r2SCAN+rVV10 run on OH-terminated amorphous SiO2 (4.1 OH nm⁻²), band of the antisymmetric C-H stretch of CH2 bonded to C and N (mixed with the symmetric C-H stretch of CH3 bonded to C; 2 modes per cell) at the reacting site after the step O-H* + O-Hf(NEtMe)3* → (O)2Hf(NEtMe)2* + HNEtMe (earlier: Hf(NEtMe)4 binds at O-H and loses NEtMe as HNEtMe), 1.5 nm² cell (remark: one small patch, and a learned potential made the glass; the product may have lower forms) finished: mean length of the stretching bonds = 1.098 Å, Cartesian force constant between the bond's two atoms (along the bond) = 28.4 eV/Å², share of the named motion in the band = 46 %